Computed values

Calculations on decohesion at a (111) layer of phosphorus atoms substituting for iridium in Ir (iridium) [Fm-3m, cubic] (P coverage 3.91 atoms nm⁻² or 1 per 4 primitive 1×1 cells, no net cell charge, cleavage through a 2.22 Å interlayer gap) with r2SCAN+rVV10 on r2SCAN geometries (remark: not checked against measurements) yield a change in work of separation per P solute atom vs. the undoped crystal, without surface relaxation of -1.41 eV, a critical stress σc for rigid cleavage, estimated at the r²SCAN peak-stress opening of 37.1 GPa and a relative change in maximum cleavage stress with respect to the pristine crystal, estimated at the separation where the r²SCAN traction peaks of -17.6 %.